Simulation summary

orthorhombic In2 N5 Sc2 Y1 (space group Cmcm) | DFT (PBE) (remark: doubtful: it includes the strain energy of another functional's geometry) | energy relative to the ordered I4mm structure -1.310 meV per atom
orthorhombic In1 N3 Sc1 Y1 (space group Cmmm) | DFT (PBEsol) (remark: doubtful: it includes the strain energy of another functional's geometry) | energy relative to the ordered I4mm structure 10.56 meV per atom